Calculated properties

1. hydroxylated m-ZrO2(-111) surface (4.5 bridging OH/nm²), reaction Zr(NMe2)4 → Zr(NMe2)3* + NMe2* (with further changes of bonds; Zr(NMe2)4 = tetrakis(dimethylamido)zirconium), cell footprint 1.33 nm²: r2SCAN+rVV10 (remark: other bonds change too) final-state (FS) bond length of the new Zr–O bond 1.94 Å, final-state (FS) bond length of the new N–Zr bond 2.47 Å
2. amorphous HfO2 with 6.7 OH per nm², reaction O-H* + ZrCp(NMe2)3 → O-Zr(C5H5)(NMe2)2* + HNMe2 (ZrCp(NMe2)3 = (cyclopentadienyl)tris(dimethylamido)zirconium), 1.19 nm² cell: r2SCAN+rVV10 (remark: one patch of a glass that a learned potential made) final-state (FS) bond length of the new Zr–O bond 2.26 Å